Computed values

formula; space group; case; method; substitution energy [eV]
FeAl6; Cmcm, No. 63; Si incorporated on the Al sublattice (Si_Al) (site 1 of 3), 1 in 24; PET-OMat-S (machine-learned potential); 0.32